Q: What does r²SCAN+rVV10 give for a tetragonal Ag<sub>4</sub>Mg<sub>14</sub>InSbTe<sub>20</sub>(310) slab [I-4, #82] (remark: may be polar)?
A: The γ<sub>surf</sub> is 0.43 J m-2.

Task: estimate the r2SCAN meta-GGA result for the (20-21) surface of ScTiN2 [P63/mmc].
Answer: γ<sub>surf</sub> 2.13 J m-2

Task: estimate the r2SCAN meta-GGA result for a hexagonal LiFeO<sub>2</sub>(10-10) slab [P6<sub>3</sub>mc, #186] (remark: may be polar).
Answer: γ<sub>surf</sub> 1.78 J m-2

Task: estimate the r2SCAN meta-GGA result for a cubic MgTi<sub>3</sub>N(111) slab [Pm-3m, #221].
Answer: γ<sub>surf</sub> 2.16 J m-2

Q: What does r²SCAN+rVV10 give for the (001) surface of La3SbP2 [Immm]?
A: The γ<sub>surf</sub> is 0.71 J m-2.

Task: estimate the r2SCAN meta-GGA result for a tetragonal BaPtSb(110) slab [I4<sub>1</sub>md, #109].
Answer: γ<sub>surf</sub> 0.64 J m-2

Q: What does rev-vdW-DF2 give for a trigonal AlTe<sub>2</sub>(10-12) slab [P-3m1, #164] (remark: perhaps lowered by a distortion)?
A: The γ<sub>surf</sub> is 0.25 J m-2.

Task: estimate the r²SCAN+rVV10 result for a pyrochlore La<sub>2</sub>Ce<sub>2</sub>O<sub>7</sub>(110) slab.
Answer: γ<sub>surf</sub> 1.15 J m-2

Task: estimate the RPBE result for a monoclinic Cu<sub>6</sub>Sn<sub>5</sub>(102) slab.
Answer: γ<sub>surf</sub> 0.57 J m-2

Q: What does r²SCAN+U give for a rhombohedral BaMgNi<sub>3</sub>O<sub>8</sub>(01-18) slab [R-3m, #166] (nonmagnetic calculation) (remark: may be polar)?
A: The γ<sub>surf</sub> is 1.35 J m-2.

Q: What does r²SCAN+rVV10 give for a monoclinic Sc<sub>5</sub>Te<sub>4</sub>Se<sub>4</sub>(001) slab [P2/m, #10]?
A: The γ<sub>surf</sub> is 0.14 J m-2.

Task: estimate the r²SCAN+rVV10 result for a monoclinic Ba<sub>2</sub>CaB<sub>2</sub>N<sub>4</sub>(001) slab [C2/m, #12] (remark: may be polar).
Answer: γ<sub>surf</sub> 1.15 J m-2

Task: estimate the r2SCAN meta-GGA result for a pyrochlore Cd<sub>2</sub>Ta<sub>2</sub>O<sub>7</sub>(331) slab.
Answer: γ<sub>surf</sub> 1.43 J m-2

Task: estimate the r2SCAN meta-GGA result for a tetragonal Nd<sub>4</sub>Cu<sub>3</sub>Sb<sub>8</sub>(101) slab [P-42m, #111].
Answer: γ<sub>surf</sub> 0.83 J m-2

Task: estimate the r2SCAN meta-GGA result for a rhombohedral YZrRe<sub>3</sub>Os(10-17) slab [R3m, #160].
Answer: γ<sub>surf</sub> 2.65 J m-2

Q: What does r2SCAN meta-GGA give for a hexagonal Lu<sub>3</sub>Ni<sub>7</sub>B<sub>2</sub>(10-12) slab [P6<sub>3</sub>/mmc, #194] (nonmagnetic calculation)?
A: The γ<sub>surf</sub> is 2.08 J m-2.

Q: What does r2SCAN meta-GGA give for a trigonal CaCr<sub>6</sub>Te<sub>13</sub>O<sub>36</sub>(10-12) slab [P3, #143] (remark: may be polar)?
A: The γ<sub>surf</sub> is 0.42 J m-2.

Task: estimate the r2SCAN meta-GGA result for a hexagonal Cu<sub>3</sub>Ta<sub>7</sub>O<sub>19</sub>(10-10) slab [P6<sub>3</sub>/m, #176].
Answer: γ<sub>surf</sub> 1.24 J m-2

Task: estimate the r2SCAN meta-GGA result for a tetragonal Mo<sub>4</sub>Zn<sub>3</sub>Al<sub>8</sub>Si(101) slab [P4/mmm, #123].
Answer: γ<sub>surf</sub> 1.47 J m-2

Q: What does r²SCAN+rVV10 give for a tetragonal LiBa<sub>2</sub>ScSi<sub>2</sub>(001) slab [P-4m2, #115]?
A: The γ<sub>surf</sub> is 0.40 J m-2.

Task: estimate the DFT (PBEsol) result for an orthorhombic RhIn<sub>3</sub>Te(100) slab [Pnma, #62] (remark: perhaps lowered by a distortion).
Answer: γ<sub>surf</sub> 0.51 J m-2

Task: estimate the r2SCAN meta-GGA result for a pyrochlore Ho<sub>2</sub>V<sub>2</sub>O<sub>7</sub>(331) slab.
Answer: γ<sub>surf</sub> 1.09 J m-2

Q: What does r2SCAN meta-GGA give for a monoclinic Ba<sub>2</sub>Cu<sub>2</sub>ThS<sub>5</sub>(31-1) slab [C2/m, #12]?
A: The γ<sub>surf</sub> is 0.47 J m-2.

Q: What does r2SCAN meta-GGA give for the (211) surface of Sr2Ta2O7 [Fd-3m]?
A: The γ<sub>surf</sub> is 1.18 J m-2.

Q: What does r²SCAN+rVV10 give for the (0001) surface of K2Cd3Te4 [P-3m1]?
A: The γ<sub>surf</sub> is 0.40 J m-2.

Task: estimate the r2SCAN meta-GGA result for a tetragonal Sc<sub>2</sub>BiO(001) slab [P4/nmm, #129].
Answer: γ<sub>surf</sub> 0.53 J m-2

Task: estimate the r2SCAN meta-GGA result for a tetragonal SnGeSiO<sub>6</sub>(201) slab [P4<sub>2</sub>nm, #102].
Answer: γ<sub>surf</sub> 1.01 J m-2

Q: What does r2SCAN meta-GGA give for an orthorhombic Ag<sub>2</sub>SiTe<sub>3</sub>(010) slab [Cmc2<sub>1</sub>, #36]?
A: The γ<sub>surf</sub> is 0.19 J m-2.

Task: estimate the r2SCAN meta-GGA result for a rhombohedral Sr<sub>2</sub>AuO<sub>2</sub>Cl(10-17) slab [R-3m, #166].
Answer: γ<sub>surf</sub> 0.59 J m-2

Task: estimate the r2SCAN meta-GGA result for an orthorhombic ZrGa(101) slab [Cmcm, #63].
Answer: γ<sub>surf</sub> 1.74 J m-2

Q: What does r2SCAN meta-GGA give for a hexagonal Sc<sub>2</sub>Fe<sub>3</sub>Al(11-22) slab [P6<sub>3</sub>/mmc, #194]?
A: The γ<sub>surf</sub> is 1.86 J m-2.

Task: estimate the r2SCAN meta-GGA result for the (211) surface of VOs [Pm-3m].
Answer: γ<sub>surf</sub> 3.06 J m-2